When Cu_W in WSi2 (I4/mmm, no. 139) (chemical potentials bounded by the elemental phases or spontaneous vacancy formation, competing compounds not considered) is calculated with RPBE on r²SCAN geometries (remark: not checked against measurements; may not be converged with the cell's size), the Cu impurity formation energy in the W-rich limit, referenced to bulk Cu is 2.72 eV and the Cu impurity formation energy in the Si-rich limit, referenced to bulk Cu is 1.81 eV.
When eta-Zn2Mg is calculated with r2SCAN, the a is 5.134 Å and the unit-cell parameter c is 8.415 Å. In the lab, Zn2Mg (P63/mmc) shows a = 5.18, c = 8.52 Å (C14 Laves).
We ran B3LYP-D4/C-PCM on the third TS of aqueous Si–N bond scission by NH3 in Si(OH)3-NHSiH3 (a molecular model of silicon nitride) (3 further explicit waters, etchant at 1 mol/L, associative path; at this point: Si-N forms) and found that its Si(central)–N(leaving) bond length is 1.974 Å, its unsigned wavenumber of the imaginary mode is 136 cm-1, its length of the forming Si–N bond is 2.722 Å and its bond angle between the attacking and departing groups is 83 degrees.
We ran a collision-limit estimate on CCSD(T)//PBE0-D3(BJ) on the gas-phase reaction GeMeF3 → GeF3 + Me (remark: not checked against measurements) and found that its upper limit of log10 k∞ (k∞ in s⁻¹) at 200 °C is -22.4, its upper limit of log10 k∞ (k∞ in s⁻¹) at 300 °C is -15.3 and its upper limit of log10 k∞ (k∞ in s⁻¹) at 400 °C is -10.3.
We ran r²SCAN on HSE06 geometries on Ga_As in ZB GaAs (charge -1, spin 1/2, about C3v symmetry, nucleus: Ga with 4 As at 2.46 Å, 6.23 Å from the atom with the most spin, mean of 3 alike) and found that its Voronoi spin population of the atom is 0.018 electrons.
We ran r²SCAN+rVV10 on wz-GaN:Ca,Sn with 25% Ca and 25% Sn as percentages of all cation sites (stress-free, Ga24Ca12Sn12N48 SQS supercell, one configuration) and found that its effective coordination of Ga atoms is 3.9, its average bond length lav of Ga is 1.967 Å, its effective coordination of Ca atoms is 4.0, its average bond length lav of Ca is 2.298 Å, its effective coordination of Sn atoms is 3.9 and its average bond length lav of Sn is 2.067 Å.
When B-doped Σ5 (210)[001] symmetric tilt grain boundary of bcc W (solute at its minimum-energy site, area per solute 0.90 nm²) is calculated with r2SCAN, the distance between the boron solute and its closest tungsten neighbor is 2.31 Å, the Bader charge of the B solute is -1.16 e and the V_Vor(B solute) is 10.6 Å3.
When P_Si in NiSi (Pnma, no. 62) is calculated with PBEsol (remark: not checked against measurements), the relative formation energy of P (most stable site = 0) under extreme Ni-rich conditions, at which a native defect forms at no energy cost is 0.00 eV, the relative formation energy of P (most stable site = 0) under extreme Si-rich conditions, at which a native defect forms at no energy cost is 0.00 eV and the defect formation energy relative to the lowest-energy P site, with chemical potentials halfway between their extremes is 0.00 eV.
We ran r²SCAN ΔSCF on r²SCAN+rVV10 geometries on a Si atom (in C5H13O2Si; bonded to 2 O and C, and to 2 O of the surface) of the adsorbed product of the step O-H* + Si(nPr)(OMe)3 → O-Si(nPr)(OMe)2* + MeOH on OH-terminated m-HfO2(-111) (terminal OH: 2.3 nm⁻², bridging OH: 2.3 nm⁻²) (areal coverage of 0.76 per square nanometer) (remark: not checked against measurements; the product may have lower forms) and found that its core-level Si 2p3/2 binding-energy shift (relative to Si bonded to 3 O and C in gaseous Si(nPr)(OMe)3) is -0.34 eV, its initial-state part of the Si 2p3/2 shift (relative to Si bonded to 3 O and C in gaseous Si(nPr)(OMe)3) is 1.09 eV and its final-state (screening) part of the Si 2p3/2 shift (relative to Si bonded to 3 O and C in gaseous Si(nPr)(OMe)3) is -1.43 eV.
We ran harmonic transition-state theory on optB88-vdW//rev-vdW-DF2 on the reaction Rh(CH2CHCH2)(CO)2* → Rh(CO)2* + CH2CHCH2* on Al/Rh-terminated RhAl(110) (remark: the same calculation in rev-vdW-DF2 missed its lab check on barriers) and found that its log10 of the forward rate constant in s⁻¹ at 200 °C is 8.8, its log10 of the forward rate constant in s⁻¹ at 300 °C is 9.6, its log10 of the forward rate constant in s⁻¹ at 400 °C is 10.2, its lg(k_rev/s⁻¹) at 300 °C, site-normalised, unit coverages is 6.7 and its base-10 logarithm of the reactive sticking coefficient at 300 °C is 0.0.
When interstitial Ru in Cu2O (Pn-3m) is calculated with r2SCAN, the nearest-neighbour distance dNN of Ru (neighbour: O), charge -1 is 2.05 Å.
When V_Ge in diamond-cubic Ge (at the measured lattice, charge -3, spin 1/2, about C1 symmetry, nucleus: Ge with 4 Ge at 2.45 to 2.49 Å, 4.31 Å from the atom with the most spin) is calculated with PBEsol on HSE06 geometries (remark: probably depends on the cell's size; sensitive to the k-mesh; the isotropic part lacks core polarization), the ⁷³Ge isotropic HF parameter a is -6.81 MHz and the uniaxial part (A∥ − A_iso)/2 of the Ge-73 hyperfine tensor is -1.79 MHz.
We ran ωB97M-V/C-PCM//B3LYP-D4 on Si–C bond cleavage in Si(NH2)3-CH2SiH3 (a cluster model of SiCN) by F⁻ in aqueous solution (3 added explicit waters, c(etchant) = 1 mol/L, along the associative path) (remark: this method missed its lab check) and found that its largest free energy barrier at 25 °C measured from the reactants or any preceding minimum is 147.6 kJ/mol and its decadic logarithm of the Eyring–Polanyi rate per bond in s⁻¹ at 25 °C with etchant at 1 mol dm⁻³ is -13.1.
We ran r2SCAN on Pd on Si's site next to interstitial H in diamond cubic Si (Fd-3m) (charge 0, C1 symmetry, local vibrational mode: the highest of 2, mainly a stretch of Pd-H) and found that its harmonic vibrational frequency is 1664 cm-1, its harmonic mode frequency ω (64-site supercell, Brillouin zone sampled at one point) is 1620 cm-1 and its harmonic LVM frequency ω after D-for-H substitution at the defect is 1182 cm-1.
When (CH3)3CN ligand loss from Mo((CH3)3CN)(NH)* to give Mo(NH)* and (CH3)3CN* on the Mo/N-terminated β-Mo2N(001) surface is calculated with rev-vdW-DF2 (remark: this method puts whole depositions too far uphill; the program warned about an electronic state), the ΔE_rxn (species adsorbed separately) is 1.14 eV.
We ran CCSD(T) with measured sublimation enthalpies on the reaction Ir(C2H4)2(acac)(g) + 1/6 Zn(C2H5)2(g) → Ir(s) + 1/6 Zn(g) + 2 C2H4(g) + 11/6 C2H2(g) + 2 CO(g) + 5/2 H2(g) (acac: acetylacetonate) and found that its change in enthalpy on reaction, ΔH, at 298 K is 5.91 eV.
When the band of the O-H stretch of hydrogen-bonded OH bonded to two Al (one mode per cell) at the reacting site before the step O-H* + SiMe3Cl → O-SiMe3* + HCl on hydroxyl-covered (0001) face of alpha-Al2O3 with 15.3 bridged OH groups/nm² (slab model with a cell area of 1.4 nm²) is calculated with HSE06-D3(BJ) (remark: such values missed their lab check in r2SCAN+rVV10), the harmonic frequency is 3661 cm-1.
We ran ωB97M(2) with measured sublimation enthalpies and rev-vdW-DF2's formation energy of the solid on the reaction 7 Al(CH3)3(g) + TiI4(g) → Al3Ti(s) + 4 AlI(g) + 21 CH3(g) (remark: the same calculation in ωB97M-V missed its lab check) and found that its change in enthalpy on reaction, ΔH, at 298 K is 41.44 eV.
When the reaction Ru(C6H6)* → Ru(cyclo[CCHCHCHCHCH])* + H* on Al-terminated RuAl(100) is calculated with r²SCAN+rVV10//rev-vdW-DF2 (remark: this method puts whole depositions too far uphill), the ΔE_rxn (species adsorbed separately) is 1.23 eV.
We ran r²SCAN+rVV10 on an unsupported 6-cation-layer (001) slab cleaved from ferroelectric o-Hf0.5Zr0.5O2 (Pca21) (polar c axis, alternating Hf and Zr planes, 1×2 supercell, 3 F⁻ adsorbed on the positive surface and 3 O replaced by F on the negative surface per 53 Å² cell) (remark: not checked against measurements; it may have no barrier to the lower form; only metastable) and found that its bond length averaged over cation layer 1 counting inward from the face toward which the polarization points is 2.079 Å, its bond length averaged over cation layer 2 counting inward from the face toward which the polarization points is 2.141 Å, its bond length averaged over cation layer 3 counting inward from the face toward which the polarization points is 2.139 Å, its bond length averaged over cation layer 4 counting inward from the face toward which the polarization points is 2.139 Å, its bond length averaged over cation layer 5 counting inward from the face toward which the polarization points is 2.138 Å and its bond length averaged over cation layer 6 counting inward from the face toward which the polarization points is 2.085 Å.
When an O atom (neighbours Ga at 1.84 Å (which has 4 O), Ga at 1.87 Å (4 O), In at 2.09 Å (5 O)) in amorphous 1:3:6 indium-gallium-zinc oxide (sample 2, generated by quenching, no defect introduced, smeared by 1 eV, energy axis anchored to the peak position measured for ZnO) is calculated with r²SCAN with half a core hole (remark: such values missed their lab check; a learned potential made the glass), the O K-edge XANES onset energy at σ = 0.25 Mb is 532.71 eV, the E_centroid (O K-edge XAS, 528–548 eV) is 539.00 eV, the energy of the 1st of 3 peaks in the oxygen K-edge X-ray absorption spectrum is 534.4 eV, the O K-edge NEXAFS peak energy (2nd peak out of 3) is 537.7 eV and the O K-edge photoabsorption peak location (no. 3 of 3) is 545.9 eV.
When V_Si-Ti_Si in 4H-SiC (P63mc, no. 186) (4H polytype, charge -3, spin 1/2, on the hexagonal site of Si and the quasi-cubic site of Si, about C1 symmetry, nucleus: C with 3 Si at 1.83 Å, with the most spin) is calculated with r²SCAN on HSE06 geometries (remark: in a test radical the isotropic part was over 25% off the all-electron value), the isotropic ¹³C hyperfine coupling constant is 168 MHz and the ¹³C anisotropic hyperfine parameter b (A∥ = a + 2b) is 60.7 MHz.
We ran r²SCAN+rVV10 on the reaction [C5H7O2]* + MoOF4 → F* + [C5H7O2]MoOF3* at a full inhibitor layer of acetylacetone (enol) (bound by Hacac → C5H7O2* + ½ H2; 3.4 per nm²) on clean TiN(100) surface (1.78 nm² periodic slab model) (remark: not checked against measurements; its electronic state is in doubt; the adsorbed precursor is ionized, so this holds only at about one per cell) and found that its activation energy Ea referenced to the adsorbed state is 1.46 eV.
When the reaction Ru(PhEt)(Et-chd·H)* + H2 → Ru(Et-chd·H)(H2)* + PhEt on amorphous SiO2 with 4.1 OH sites per square nanometer on which Ru(PhEt)(Et-chd) has chemisorbed by Ru-O bond formation and H transfer from surface O-H to the Et-chd ligand (1.45 nm² surface unit cell, gas-phase pressure of 10 Pa) is calculated with transition-state theory on HSE06-D3(BJ)//r²SCAN+rVV10 (remark: not checked against measurements; a lower path may exist; from a constrained structure, not a true saddle; one patch of a glass that a learned potential made; the precursor's own reaction is doubtful; the slab has a lower form; with estimated vibrations), the log10 of the site-normalized net reaction rate in s⁻¹ at 150 °C, with competing channels neglected is -19.0, the log10 of the site-normalized net reaction rate in s⁻¹ at 250 °C, with competing channels neglected is -14.7, the log10 of the site-normalized net reaction rate in s⁻¹ at 350 °C, with competing channels neglected is -11.7 and the log10 of the site-normalized net reaction rate in s⁻¹ at 450 °C, with competing channels neglected is -9.6.